formula  space group  theory  remark  conduction-band effective mass [mₑ]
MgPb2N6Ge6O6  R-3  DFT-PBEsol  -  1.35
ordered Ba0.5Sr0.5TaNO2  Cm  DFT-r2SCAN  -  0.48
NaBTiO4  I-4  DFT-PBEsol  doubtful  4.66
BeCs4P2  R-3m  DFT-PBEsol  -  0.33